{"compound": "amorphous In-Ga-Zn-O (In:Ga:Zn = 4:2:3)", "system": "O atom (of a hydroxyl; neighbours In at 2.22 Å (which has 6 O), In at 2.29 Å (6 O), In at 2.36 Å (7 O); H at 0.971 Å; 0.97 Å from the defect) at interstitial H (charge +1; as a hydroxyl; nearest metals In at 2.7 Å, Ga at 2.7 Å, In at 2.8 Å, In at 2.8 Å and Ga at 3.2 Å)", "method": "HSE06 on r2SCAN geometries", "remark": "such values missed their lab check; a learned potential made the glass", "nuclear quadrupole coupling constant C_Q of ¹⁷O [MHz]": -6.63, "quadrupolar asymmetry parameter ηQ": 0.19}
{"compound": "AbA BcB CaC AbA BcB CaC AbA BcB-stacked 8-layer MoS₂", "system": "sites labeled bottom to top, uppercase for anions and lowercase for cations", "method": "HSE06 on r2SCAN+rVV10 geometries", "remark": "not checked against measurements", "⟨φ⟩_2 − ⟨φ⟩_1 (layer averages of the electrostatic potential at the atoms, numbered from the lowest layer) [mV]": -43.6, "⟨φ⟩_3 − ⟨φ⟩_2 (layer averages of the electrostatic potential at the atoms, numbered from the lowest layer) [mV]": -52.0, "⟨φ⟩_4 − ⟨φ⟩_3 (layer averages of the electrostatic potential at the atoms, numbered from the lowest layer) [mV]": -52.5, "⟨φ⟩_5 − ⟨φ⟩_4 (layer averages of the electrostatic potential at the atoms, numbered from the lowest layer) [mV]": -52.7, "⟨φ⟩_6 − ⟨φ⟩_5 (layer averages of the electrostatic potential at the atoms, numbered from the lowest layer) [mV]": -52.6, "⟨φ⟩_7 − ⟨φ⟩_6 (layer averages of the electrostatic potential at the atoms, numbered from the lowest layer) [mV]": -52.6}
{"compound": "gas-phase dissociative electron attachment e⁻ + GeMe2Br2 → GeMe2Br⁻ + Br", "method": "ωB97M-V//ωB97X-D3(BJ)", "remark": "not checked against measurements", "0 K thermochemical threshold energy [eV]": 1.42}
{"compound": "body-centered cubic vanadium", "method": "r2SCAN + SOC", "remark": "not checked against measurements", "total Fermi surface area, summed over both spins [Å⁻²]": 87.0, "average Fermi velocity [×10⁵ m/s]": 4.84, "density of states at the Fermi level [states/(eV atom)]": 1.67}
{"compound": "amorphous In-Ga-Zn-O (In:Ga:Zn = 3:1:1)", "system": "Ga atom (bonded to 4 O; 3.59 Å from the defect) at an O vacancy holding one H (charge +1; as H on metal; the missing O was bonded to 3 In; nearest metals In at 2.0 Å, In at 2.1 Å, In at 2.2 Å, In at 3.2 Å and Ga at 3.6 Å)", "method": "r2SCAN", "remark": "such values missed their lab check; a learned potential made the glass", "⁷¹Ga quadrupolar coupling constant C_Q [MHz]": -18.1, "quadrupolar asymmetry parameter ηQ": 0.29}
{"compound": "zinc blende GaN doped with 41.7% Gd on the cation sites", "system": "fully relaxed Ga₂₈Gd₂₀N₄₈ supercell, one special quasi-random structure", "method": "r2SCAN+rVV10", "effective number of nearest neighbors of Ga": 4.0, "average bond length of Ga [Å]": 1.980, "effective number of nearest neighbors of Gd": 4.0, "average bond length of Gd [Å]": 2.266, "effective number of nearest neighbors of N": 3.5, "average bond length of N [Å]": 2.047}
{"compound": "amorphous oxide of In and Zn in the atomic ratio 1:2", "system": "Zn atom (neighbours O at 1.92, 1.94, 2.06 and 2.09 Å; H at 1.94 Å; nearest metal Zn at 2.71 Å; 1.94 Å from the defect) at interstitial H (charge 0; as H on metal; nearest metals Zn at 1.8 Å, Zn at 1.8 Å, Zn at 1.9 Å, Zn at 2.8 Å and In at 3.2 Å)", "method": "r2SCAN", "remark": "a learned potential made the glass; the isotropic part lacks core polarization; this form is never the stable one in HSE06", "a_iso(⁶⁷Zn) [MHz]": -17.2, "⁶⁷Zn hyperfine tensor eigenvalue closest to zero [MHz]": -10.6, "zinc-67 principal hyperfine parameter A of intermediate magnitude [MHz]": -19.2, "⁶⁷Zn hyperfine tensor eigenvalue of greatest magnitude [MHz]": -21.7}
{"compound": "gaseous Zn(MeCp)2", "system": "name: bis(methylcyclopentadienyl)zinc", "method": "ωB97M-V//ωB97X-D3(BJ)", "energy change on structural relaxation of the cation after vertical ionization [eV]": -0.32}
{"compound": "180° domain wall parallel to (213̄0) in AlN (wurtzite, P6_3mc)", "system": "IDB* wall with one kink per 2.5 unit cells, moving by kink propagation, -2% biaxial strain in the basal plane", "method": "r2SCAN+rVV10", "remark": "not checked against measurements", "γDW [mJ/m²]": 321.7, "domain-wall migration barrier per unit area [mJ/m²]": 247.4, "activationless field for motion of the whole domain wall at 0 K [MV/cm]": 31, "change in polarization across the domain wall [μC/cm²]": 289.3}
{"compound": "the reaction CH2CHCH(CH2)O* → CH2CHCHCH2* + O* on Mo(110)", "method": "rev-vdW-DF2", "C-O bond length in the transition state (breaking bond) [Å]": 1.76, "absolute value of the transition-state imaginary frequency, frozen slab [cm⁻¹]": 456, "q_ads(TS), net Bader charge [e]": -1.66, "ZPE(TS) − ZPE(reactant state) [eV]": -0.04}
{"compound": "amorphous In-Ga-Zn-O (In:Ga:Zn = 1:4:1)", "system": "O atom (bonded to 3 Ga; to 2 In and 1 Ga without the defect; 2.61 Å from the defect) at interstitial H (charge -1; as a hydroxyl; nearest metals Ga at 2.4 Å, Ga at 2.5 Å, In at 2.6 Å, Ga at 2.7 Å and In at 2.9 Å)", "method": "r2SCAN", "remark": "not checked against measurements; a learned potential made the glass; metals trap two of the electrons, and in HSE06 such forms are almost never as stable as charge +1; includes a lasting rearrangement of the glass; without the cell's charged background, about 0.2 eV higher per unit of positive charge; with the core hole its sign may differ", "initial-state O 1s core-level binding energy shift relative to the O average in the defect-free film [eV]": -0.34, "initial-state oxygen 1s core-electron binding energy minus that of the same atom without the defect [eV]": -0.43}
{"compound": "gas-phase dissociative ionization e⁻ + MoO(acac)2 → MoO(acac)⁺ + acac + 2 e⁻", "system": "acac: acetylacetonato", "method": "ωB97M-V//ωB97X-D3(BJ)", "remark": "not checked against measurements", "0 K thermochemical threshold energy [eV]": 10.91}
{"compound": "adsorbed CH₃N(CH)CH₃ on Al/Co-terminated CoAl(110)", "method": "rev-vdW-DF2", "remark": "this method missed its lab check; some starts fell apart, so it may be short-lived", "formation energy w.r.t. CH₄(g) + NH₃(g) + H₂(g) [eV]": 2.41}
{"compound": "As substituting for one Si atom at a depth of 4.4 Å in Si-terminated C54 TiSi₂(111)", "system": "lattice constants ordered a < b < c", "method": "RPBE on rescaled rev-vdW-DF2 geometries", "remark": "the same calculation in rev-vdW-DF2 missed its lab check on pure metals; the clean surface is partly reconstructed", "ΔE for host + AsH₃(g) → host with As in place of one Si + 3/2 H₂(g) + Si(s) [eV]": -0.17}
{"compound": "amorphous In-Ga-Zn-O (In:Ga:Zn = 1:1:4)", "system": "In atom (neighbours O at 2.05, 2.06, 2.18, 2.19 and 2.30 Å; nearest metal Zn at 3.07 Å; 3.55 Å from the defect) at interstitial H (charge 0; as H on metal; nearest metals Zn at 1.7 Å, Zn at 2.0 Å, Zn at 3.0 Å, Zn at 3.2 Å and In at 3.3 Å)", "method": "r2SCAN", "remark": "a learned potential made the glass; the structure isn't a minimum in HSE06; this method's Ga and In couplings were 30 to 70% too small in two measured radicals; the isotropic part lacks core polarization; this form is never the stable one in HSE06", "¹¹⁵In isotropic hyperfine coupling constant [MHz]": -19.4, "principal hyperfine parameter Aii of ¹¹⁵In (smallest in magnitude) [MHz]": -18.7, "principal value of A(¹¹⁵In) with the second-largest magnitude [MHz]": -19.6, "principal hyperfine parameter Aii of ¹¹⁵In (largest in magnitude) [MHz]": -19.9}
{"compound": "otherwise hydrogen-saturated 2×1 silicon (001) surface", "system": "band of the wag of SbH2 bonded to Ge (one mode per cell) at the reacting site after the step SbH3(g) → SbH2* + H* (at the two atoms of one dimer (bare Ge and bare Ge)), 2.4 nm² surface cell", "method": "PBEsol", "remark": "the product may have lower forms", "harmonic vibrational wavenumber ν̃ [cm⁻¹]": 474}
{"compound": "SiBr3Cl adsorbed on Si-terminated NbSi2(10-12)", "method": "detailed balance with unit sticking on rev-vdW-DF2", "remark": "this method missed its lab check on binding energies", "lg(k_des/s⁻¹) at T = 200 °C": 12.3, "lg(k_des/s⁻¹) at T = 300 °C": 13.0, "lg(k_des/s⁻¹) at T = 400 °C": 13.5}
{"compound": "B substituting for Si at the (112)[1-10] symmetric tilt grain boundary in C11b MoSi2", "system": "1.22 solute atoms per nm²", "method": "PBEsol + Landauer transport", "remark": "the same calculation in r2SCAN missed its lab check on pure metals' clean boundaries; may not be converged; sensitive to the cell, as the crystal has few channels", "additional specific resistance due to the solute [fΩ m²]": 3.5, "resistance–area product (RA) [fΩ m²]": 17.2, "mean electron reflection probability [%]": 71.3, "conductance per area from the Landauer formula [×10¹⁵ S/m²]": 0.04145}
{"compound": "HfAl", "space_group": "Cmcm", "system": "nitrogen displaced off-center from the aluminum lattice site", "method": "LAK + defect scattering theory", "remark": "not checked against measurements", "direction-averaged residual resistivity per atomic percent in the dilute limit [μΩ cm per at.%]": 52.0}
{"compound": "elementary step cyclo[C(CO)CHCHCHCH]* → cyclo[CCHCHCHCH]* + CO* over Rh(211)", "method": "r2SCAN+rVV10//rev-vdW-DF2", "remark": "not checked against measurements; the slab's lower magnetic state isn't used", "energy of reaction with all species adsorbed separately [eV]": -0.81}
{"compound": "hcp-Ti (314̄1) twin GB", "method": "LDA + Landauer transport", "remark": "the same calculation in r2SCAN missed its lab check; may depend on the cell's size; its magnetic state is unsure", "specific resistance, ↑ spin channel only [fΩ m²]": 5.23, "specific resistance, ↓ spin channel only [fΩ m²]": 5.23}
{"compound": "gas-phase reaction InMe2(dmp) + H2O → InMe(OH)(dmp) + CH4", "system": "dmp: 3-dimethylaminopropyl", "method": "PBE0-D3(BJ)", "imaginary frequency of the transition state (absolute value) [cm⁻¹]": 1061, "breaking O-H bond length in the transition state [Å]": 1.164, "breaking In-C bond length in the transition state [Å]": 2.495, "TS C-H bond distance (bond being made) [Å]": 1.486, "TS In-O bond distance (bond being made) [Å]": 2.272}
{"compound": "aqueous [Ni(NH3)3(OH)(H2O)2]⁺", "system": "octahedral, triplet", "method": "B3LYP-D4/C-PCM with no outer waters", "max. harmonic vib. freq. [cm⁻¹]": 3825}
{"compound": "ruthenium", "space_group": "P6₃/mmc", "system": "suspended (0001)-oriented film, 0.64 nm in thickness,, 3-layer slab", "method": "PBEsol on rescaled r2SCAN geometries", "remark": "this method missed its lab check on elements' work functions", "work function [eV]": 5.10}
{"compound": "single Ta atom on freestanding monolayer 1H-WSe₂ with a V_W defect", "system": "initial adsorption site, atom arriving from below", "method": "r2SCAN+rVV10", "Bader charge of Ta [e]": 1.64, "minimum Ta–Se distance [Å]": 2.56, "minimum Ta–W distance [Å]": 3.29}
{"compound": "the aqueous cleavage of the Si-H bond of Si(OSiH3)3-H (a cluster model of silicon's native oxide) by OH⁻ with N(CH3)4⁺", "system": "3 further explicit waters, etchant at 1 mol/L, its parts already together, associative path", "method": "ωB97M-V/SMD//B3LYP-D4", "remark": "this method missed its lab check", "ΔE_elec of the reactant complex vs. separated reactants [kJ/mol]": -28.9, "electronic energy of the Si–O bond-forming first transition state with respect to the separated reactants [kJ/mol]": -29.2, "first-intermediate (adduct) electronic energy relative to the free reactants [kJ/mol]": -87.1, "ΔE(TS2, Si–H cleavage) relative to separated reactants [kJ/mol]": -19.0, "electronic energy of IM2 (bond cleaved, new group attached to the centre) with respect to the isolated reactants [kJ/mol]": -51.2, "ΔE(TS3, H transfer) relative to isolated reactants [kJ/mol]": -31.4}
{"compound": "GaN:Cd (P63mc, [Cd] = 1.2×10²¹ cm⁻³, 2.78% of Ga sites)", "system": "neutral dopants arranged periodically, fixed undoped r2SCAN cell, without spin-orbit interaction", "method": "LAK on r2SCAN geometries", "remark": "not checked against measurements; its carriers are neither clearly free nor bound", "dopant-induced CB edge shift (host-core reference) [eV]": 0.026, "fraction of spectral weight preserved at the conduction band edge [%]": 99, "projection of the CBM state onto Cd [%]": 1.6, "CBM exchange splitting ΔEex (minority − majority) [eV]": 0.021}
{"compound": "periodic (001) heterostructure of alternating SrTiO₃ and SrHfO₃ perovskite layers", "system": "1 and 1 cation planes in turn, stress-free, space group Pc, pseudocubic axes a ≤ b", "method": "r2SCAN+rVV10", "remark": "not checked against measurements; its symmetry isn't settled", "lattice parameter a [Å]": 3.987, "b [Å]": 3.987, "unit cell parameter c [Å]": 4.002, "cell volume per formula unit [Å^3]": 63.62, "⟨B–X–B⟩ angle (B = octahedral cation, X = bridging anion) [deg]": 164.6, "maximum absolute deviation of the lattice angles α, β, γ from 90° [deg]": 0.1}
{"compound": "amorphous oxide of Ga and Zn in the atomic ratio 1:1", "system": "Zn atom (bonded to 4 O; 3.14 Å from the defect) at interstitial H (charge -1; as a hydroxyl; nearest metals Ga at 2.4 Å, Zn at 2.4 Å, Zn at 2.7 Å, Zn at 3.1 Å and Zn at 3.2 Å)", "method": "r2SCAN", "remark": "not checked against measurements; a learned potential made the glass; metals trap two of the electrons, and in HSE06 such forms are almost never as stable as charge +1; includes a lasting rearrangement of the glass; without the cell's charged background, about 0.2 eV higher per unit of positive charge; with the core hole its sign may differ", "initial-state Zn 1s core-level binding energy shift relative to the Zn average in the defect-free film [eV]": 0.00, "initial-state zinc 1s core-electron binding energy minus that of the same atom without the defect [eV]": -0.24}
{"compound": "single Co atom on free-standing ML 1T-HfSe₂ with a top-bottom Se vacancy pair at the shortest possible separation", "method": "r2SCAN+rVV10", "remark": "not checked against measurements; the empty opening is metastable; leaving the opening costs more", "permeation barrier across the sheet, referenced to the landing site [eV]": 1.33}
{"compound": "LaIr₅", "space_group": "P6/mmm", "system": "DFT-r2SCAN optimised crystal structure", "method": "r2SCAN + Boltzmann transport with a constant relaxation time", "remark": "this method missed its lab check on Hall coefficients for a constant mean free path", "ordinary low-field Hall coefficient RH for B ∥ a at 295 K (negative for electrons) [×10⁻¹⁰ m³/C]": 2.04, "low-field ordinary Hall coefficient RH at 295 K for B ∥ c [×10⁻¹⁰ m³/C]": 3.23, "ordinary Hall coefficient R0 in the weak-field limit at 295 K, averaged over directions (negative for electron-like carriers) [×10⁻¹⁰ m³/C]": 2.44}
{"compound": "O vacancy with 2 added H atoms near the amorphous SiO₂/amorphous InGaZnO₄ interface", "system": "distance from interface 1 into the amorphous InGaZnO₄: 1.3 Å", "method": "r2SCAN", "remark": "one site in one model; a lower structure may be missing; the passivant doesn't stay bonded at the defect; includes a wider rearrangement of the stack; an unsure charge correction; not checked against measurements", "E_reaction (passivation, H₂ reservoir) at EF = E_midgap of amorphous InGaZnO₄, negative for exothermic [eV]": -2.66}